Computed values

SnMg2S3 (P-3m1), (10-10) slab, thickness t = 9.8 Å by WC -> conduction band minimum below the vacuum level 3.0 eV
Cd2SeTe (P3m1), Sb incorporated on the Te sublattice (Sb_Te), substitution level 1/9 by r²SCAN (remark: doubtful: it includes the strain energy of another functional's geometry) -> energy of substitution 1.8 eV
GaAl5N6 (Cm), neutral H interstitial, 36-atom cell by r2SCAN+D3(BJ) -> net spin magnetic moment per cell 1.001 μB, maximum local spin moment 0.287 μB
Ga5P4As (Cm) by PBE+D3(BJ) (remark: doubtful: it includes the strain energy of another functional's geometry) -> formation enthalpy -0.4 eV atom⁻¹
TiWO4 (Pmn2_1) by r²SCAN -> cell length a 2.855 angstrom, lattice parameter b 9.553 angstrom, cell parameter along the c axis 4.777 angstrom, density 7.537 g/cm3, average nearest-neighbour interatomic distance 1.943 angstrom, closest atom–atom distance 1.897 angstrom
tetragonal SiS2 (I-42d), (110) slab, thickness t = 13.4 Å by PBE -> average nearest-neighbour interatomic distance 2.115 angstrom, distance between the top and bottom atomic planes of the slab 13.89 angstrom, closest atom–atom distance 1.955 angstrom
Pd (Fm-3m) by MS2 -> near-Fermi-level density of states (DOS, window half-width ≈ 0.2 eV) 2.046 states/eV per atom, mean Fermi velocity ⟨vF⟩ 2.918 10⁵ m/s
YN, (001) surface slab, around 7 angstroms thick, outermost yttrium swapped out for gadolinium by HSE03 -> maximum local spin moment 6.871 μB
InScAlN3 (P3m1), Zn substituting for Al, 1 in 4 by mBJ -> net spin magnetic moment per cell 1 μB, maximum local spin moment 0.194 μB
GaAlNP (R3m), (11-20) surface, 5.3 Å film by LDA -> valence band maximum below the vacuum level 5.4 eV
AuRbIBr2 (P-1), neutral antisite Au on the I sublattice (Au_I), 30-atom simulation cell by HSE06@PBE -> theoretical gap between the highest occupied and lowest unoccupied levels 1.074 eV
Mo3Ta2 (Fmmm), (010) slab, thickness t = 4.6 Å by PBE -> γ_surf 2.6 J/m²
body-centered cubic K, (111) slab, thickness t = 12.1 Å by PBE -> average nearest-neighbour interatomic distance 4.460 angstrom, distance between the top and bottom atomic planes of the slab 10.35 angstrom, closest atom–atom distance 4.429 angstrom
NbTaC2 (P4/mmm), (110) slab, thickness t = 6.7 Å by PBEsol -> average nearest-neighbour interatomic distance 2.153 angstrom, distance between the top and bottom atomic planes of the slab 4.648 angstrom, closest atom–atom distance 2.074 angstrom
AlSe (C2/m), 2D sheet, N = 2 layers by r2SCAN+D3(BJ) -> conduction-band effective mass 0.38 m_0
TiO2, (110) surface slab, around 12 angstroms thick, outermost oxygen swapped out for selenium by PBEsol (remark: doubtful) -> spin polarisation of the electronic states near the Fermi level 23.81 %
SnSb (I-4m2), (100) surface, 14.9 Å film by AM05 -> near-Fermi-level density of states (DOS, window half-width ≈ 0.2 eV) 0.498 states/eV per atom
AlGa5N6 (P31m) by HSE06@PBE -> theoretical bandgap energy 3.6 eV
1T-Nb2CS2 by PBE -> near-Fermi-level density of states (DOS, window half-width ≈ 0.2 eV) 0.265 states/eV per atom
Bi3Ga4Sb (I4mm) by PBE -> formation enthalpy 0.0 eV atom⁻¹
TaWCN (Cm) by PET-MAD-S 1.6 (machine-learned potential) -> shear sound speed (polycrystalline) 3.537 km/s, Debye temperature from elastic constants 529.0 K
SnGe4Te5 (Cm), (010) slab, thickness t = 4.2 Å by PBEsol -> conduction band minimum below the vacuum level 4.0 eV
bcc Li, (110) slab, thickness t = 7.3 Å by PBE -> near-Fermi-level density of states (DOS, window half-width ≈ 0.2 eV) 0.524 states/eV per atom
NbTa4C5 (C2/m), neutral H at an interstitial site (H_i), 30-atom simulation cell by PBEsol -> near-Fermi-level density of states (DOS, window half-width ≈ 0.4 eV) 0.311 states/eV per atom
PtW (Pmma), (001) slab, thickness t = 19.9 Å by r²SCAN -> near-Fermi-level density of states (DOS, window half-width ≈ 0.2 eV) 0.673 states/eV per atom
Zr2Hf2C3N (R3m), neutral antisite C on the N sublattice (C_N), 32-atom supercell, referenced to the pure elements by PBE -> energy of formation 1.7 eV
TaCuS3 (Pnma), (001) slab, thickness t = 11.7 Å by SevenNet-0 (machine-learned potential) -> γ_surf 0.2 J/m²
Ti4HfN5 (R-3m), neutral antisite Ti on the Hf sublattice (Ti_Hf), 40-atom supercell, referenced to the pure elements by r²SCAN (remark: doubtful) -> energy of formation -0.3 eV
GaIn5As2P4 (P1) by PBEsol -> incompressibility 65 GPa
Zn3MgO4 (P3m1), (11-20) slab, thickness t = 6.6 Å by HSE06@PBE -> conduction band minimum below the vacuum level 4.0 eV
beta-tin Si (I4_1/amd), (110) slab, thickness t = 11.8 Å by SCC-DFTB (tight binding) -> γ_surf 1.0 J/m²; vs measured: Si (Fd-3m): surface energy = 1.81 J/m² (single crystal, (110) face, double cantilever beam)
AlScAs2 (R-3m), (11-20) slab, thickness t = 5.7 Å by optB86b-vdW -> work function Φ 4.3 eV